AlGaPSb (Pmc21)
functional: PET-MAD-S 1.6 (machine-learned potential)
cell volume per atom: 24.5 Å^3/atom

In2SSe2 (I41md)
functional: r2SCAN+D4
remark: doubtful: it includes the strain energy of another functional's geometry
enthalpy of formation: -0.66 eV/atom